1. PbSn<sub>2</sub>HgSe<sub>4</sub> (space group Imma), Imma order with 62% unlike pairs: DFT-PBEsol enthalpy of formation -0.37 eV atom⁻¹
2. HfFe<sub>4</sub>Co (space group F-43m): LAK (remark: doubtful: it includes the strain energy of another functional's geometry) enthalpy of formation 0.03 eV atom⁻¹
3. Li<sub>4</sub>SrAs<sub>2</sub> (space group R-3m): PET-MAD-S 1.6 (machine-learned potential) enthalpy of formation -1.01 eV atom⁻¹
4. GaNbO<sub>4</sub> (gallium niobate) (space group Pnc2): DFT-PBEsol enthalpy of formation -2.42 eV atom⁻¹
5. Nb2Ta4Mo3 (space group P-3m1): MS-B86bl (remark: doubtful: it includes the strain energy of another functional's geometry) enthalpy of formation -0.09 eV atom⁻¹
6. Zr<sub>3</sub>NbIn<sub>2</sub>C<sub>2</sub> (space group P3m1): AM05 (remark: doubtful: it includes the strain energy of another functional's geometry) enthalpy of formation -0.69 eV atom⁻¹
7. SrMg3PbN4 (space group P-1, #2), ordered, space group P1, 27% unlike pairs: PET-MAD-S 1.6+D3(BJ) (machine-learned potential) enthalpy of formation -0.61 eV atom⁻¹
8. ZrAuSn (space group P-6m2): WC (remark: doubtful: it includes the strain energy of another functional's geometry) enthalpy of formation -0.51 eV atom⁻¹